La3BiO6 in R-3 by r2SCAN → bulk modulus 120 GPa